Calculated properties

We ran PBEsol on Hg3Mg3Se5Te [P3m1, no. 156] and found that its shear modulus (Hill average) is 13.28 GPa, its Young's modulus (Hill average) is 36.38 GPa, its elastic constant C11 is 66.45 GPa, its elastic constant C12 is 41.67 GPa, its elastic constant C13 is 33.56 GPa and its elastic constant C33 is 69.79 GPa. When CuSc4Mg3 [P4/mmm, no. 123] is calculated with SevenNet-0 (machine-learned potential) (remark: doubtful: it relaxed to a cell whose proportions differ from the given one's by over 8%), the shear modulus (Hill average) is 15.71 GPa, the Young's modulus (Hill average) is 43.40 GPa, the elastic constant C11 is 80.84 GPa, the elastic constant C12 is 58.85 GPa, the elastic constant C13 is 55.22 GPa and the elastic constant C33 is 61.00 GPa. We ran MACE-MPA-0+D3(BJ) (machine-learned potential) on AlBa2O3Br [P4/nmm, no. 129] and found that its shear modulus (Hill average) is 31.29 GPa, its Young's modulus (Hill average) is 77.19 GPa, its elastic constant C11 is 107.9 GPa, its elastic constant C12 is 68.84 GPa, its elastic constant C13 is 28.47 GPa and its elastic constant C33 is 42.59 GPa. When FeSeS [Pmn21, no. 31] is calculated with PBEsol, the shear modulus (Hill average) is 118.0 GPa, the Young's modulus (Hill average) is 281.8 GPa, the Poisson's ratio (Hill average) is 0.194, the longitudinal speed of sound in a polycrystal is 6.965 km/s and the transverse speed of sound in a polycrystal is 4.289 km/s.